First-principles data

Crystal & Space group & Functional & Transverse speed of sound in a polycrystal [km/s] & Elastic Debye temperature [K] \\
\hline
Al4GaInN6 & P3m1, trigonal & DFT (PBEsol) & 4.632 & 682.2 \\
Pt10PrLa & Immm, orthorhombic & PET-OMat-S (machine-learned potential) & 2.174 & 271.6 \\
GaHgCdAgTe4 & I-4, tetragonal & PET-OMAD-S (machine-learned potential) & 1.541 & 162.0 \\
ordered AgInZrTe0.5Se2.5 & Pm, monoclinic & DFT (PBEsol) & 1.702 & 193.1 \\
AlScPAs & Cm, monoclinic & DFT (PBEsol) & 1.862 & 218.5 \\
InLa3Mg2 & Cmmm, orthorhombic & DFT (PBEsol) & 1.977 & 211.7 \\
ordered Mo0.5W0.5Se3 & C2/m, monoclinic & GFN1-xTB (tight binding) & 2.491 & 300.2 \\
Y2SnS4 & C2/m & DFT (PBEsol) & 2.510 & 282.6 \\
ordered K0.5Na0.25Li0.25CuSe & C2/m, monoclinic & HISS & 2.256 & 269.4 \\
ordered Cd0.5Hg0.5C2N2SeS & C2, monoclinic & DFT (PBEsol) & 0.919 & 107.6 \\
TiRb2Br2Cl4 & I4/mmm, tetragonal & PET-OMAD-S (machine-learned potential) & 1.462 & 158.5 \\
Rb6Cl2IBr3 & C2, monoclinic & MACE-MPA-0 (machine-learned potential) & 1.427 & 135.9 \\
Ta10ZrV & C2/m & PET-OMat-S (machine-learned potential) & 1.392 & 178.8 \\
Li2CS3 & P21/m, monoclinic & rVV10 & 2.608 & 321.6 \\
CuLuSrSe2S & Cmc21, orthorhombic & PET-OMAD-S (machine-learned potential) & 2.114 & 248.5 \\
ordered Y2Sc0.5In0.5N3 & Pm, monoclinic & PET-MAD-S 1.6 (machine-learned potential) & 4.140 & 568.4 \\